Calculated properties

1. gas-phase reaction SiH3(NEt2) + NH3 → SiH2(NH2)(NEt2) + H2: PBE0-D3(BJ) (remark: not checked against measurements; the barrier from the reactants' complex may be much higher) activation enthalpy at 298 K (one step, from separated reactants) 127.7 kJ/mol, activation entropy at 298 K and 1 bar (one step, from separated reactants) -166 J/(mol K)
2. α-SnO (P4/nmm, no. 129), Sc-on-Sn substitution (Sc_Sn): DD-RSH-CAM (remark: a further charge may be stable; this method missed its lab check) highest stable charge 1 e, lowest stable charge 0.00 e
3. amorphous In-Ga-Zn-O (In:Ga:Zn = 3:1:2), O atom (of a hydroxyl; neighbours In at 2.17 Å (which has 6 O), In at 2.27 Å (5 O); H at 0.966 Å; 0.97 Å from the defect) at an O vacancy holding two H (charge +2; as one H on metal and a hydroxyl; the missing O was bonded to 2 In and 1 Ga; nearest metals Ga at 1.8 Å, In at 2.2 Å, In at 2.4 Å, Ga at 3.4 Å and Zn at 3.5 Å): r²SCAN ΔSCF (remark: a learned potential made the glass; without the cell's charged background, about 0.2 eV higher per unit of positive charge) core-level O 1s binding-energy shift (relative to its element's mean in the defect-free film) 1.26 eV
4. the reaction MoCp2* → Mo(cyclo[CCHCHCHCH])(Cp)* + H* on Si-terminated Mo3Si(110): rev-vdW-DF2 C-H distance in the transition state (breaking bond) 1.59 Å, magnitude of the transition state's imaginary frequency (rigid slab) 999 cm-1, net Bader charge on the adsorbate in the transition state -0.20 e, zero-point correction to the forward barrier -0.11 eV